Simulation summary

Task: estimate the r2SCAN+rVV10 result for LaScO3 (100) [Pnma] on top of AlInP2 (112) [P-4m2] [zincblende (110)].
Answer: work of separation 1.64 J/m², shortest distance across 1.79 Å and interface dipole -1.39 eV

Q: What does r2SCAN+rVV10 give for CdS (110) [F-43m] on top of Ba3W2O9 (01-12) [R-3c]?
A: The work of separation is 0.604 J/m², the shortest distance across is 2.39 Å and the interface dipole is 1.03 eV.

Task: estimate the r2SCAN+rVV10 result for HoTl (111) [Pm-3m] on top of Cu (111) [Fm-3m].
Answer: work of separation 2.33 J/m², shortest distance across 2.62 Å and contact potential -0.738 eV

Q: What does r2SCAN+rVV10 give for TiC (100) [Fm-3m] on top of Fe (110) [Im-3m], lattice match 2?
A: The work of separation is 3.60 J/m², the shortest distance across is 1.97 Å and the contact potential is -0.408 eV.

Q: What does r2SCAN+rVV10 with HSE06 band edges give for Ti5Se4 (100) [I4/m] on a NaCl (100) [Fm-3m] substrate, lattice match 3 (remark: this method failed a lab check: a barrier's change between two metals on one substrate)?
A: The electron barrier is 2.12 eV and the hole barrier is 4.56 eV.

Q: What does r2SCAN meta-GGA give for a (041)-oriented Be2RuNi2Th surface (space group Cmmm, no. 65) (ISPIN = 1)?
A: The work function is 3.86 eV.

Task: estimate the r2SCAN+rVV10 with HSE06 band edges result for Nb2Se (100) [C2/m] on a ZnS (110) [F-43m] substrate (remark: this method failed a lab check: a barrier's change between two metals on one substrate).
Answer: electron barrier 1.40 eV and hole barrier 2.00 eV

Q: What does r2SCAN+rVV10 give for Ga2O3 (01-12) [R-3c] on top of ZnPdF6 (01-12) [R-3]?
A: The work of separation is 1.03 J/m², the shortest distance across is 1.87 Å and the interface dipole is -2.09 eV.

Task: estimate the r2SCAN meta-GGA result for Zr9Te8 (space group Imm2, no. 44).
Answer: largest atomic moment 0.55 μB, magnetisation 0.00 T, size of the spin polarisation at Fermi level 0.00 % and lead of parallel spins over the best other order -40 meV per magnetic atom

Q: What does r2SCAN+rVV10 give for PrOBr (001) [P4/nmm] on top of CsPbBr3 (010) [Pnma]?
A: The work of separation is 0.276 J/m², the shortest distance across is 3.15 Å and the interface dipole is -0.167 eV.

Task: estimate the r2SCAN+rVV10 with HSE06 band edges result for the CaWO4 (001) [I41/a]/CaO (100) [Fm-3m] heterojunction.
Answer: valence offset (film less substrate) -1.68 eV and conduction offset (film less substrate) -1.41 eV

Q: What does r2SCAN+rVV10 give for TbZn (110) [Pm-3m] on top of MgO (100) [Fm-3m]?
A: The shortest distance across is 2.43 Å and the interface dipole is 1.91 eV.

Task: estimate the r2SCAN+rVV10 with HSE06 band edges result for a bilayer with HfSe2 on top of W0.75Mo0.25Te2 (remark: unreliable, as it has next to no gap).
Answer: electron barrier from the lower sheet into the upper -1.05 eV

Q: What does r2SCAN+rVV10 with HSE06 band edges give for the CuGaS2 (103) [I-42d]/CuBSe2 (103) [I-42d] heterojunction?
A: The valence offset (film less substrate) is -0.494 eV and the conduction offset (film less substrate) is -0.655 eV.

Q: What does derived from HSE06 and from an estimate of the branch point (r2SCAN) give for ordered In0.8Ga0.2N (space group P21, no. 4)?
A: The shifted height of the branch point above the conduction-band bottom is 0.77 eV.

Task: estimate the r2SCAN+rVV10 with HSE06 band edges result for CoAl (110) [Pm-3m] on a CaO (100) [Fm-3m] substrate (remark: this method failed a lab check: a barrier's change between two metals on one substrate).
Answer: electron barrier 2.48 eV and hole barrier 2.83 eV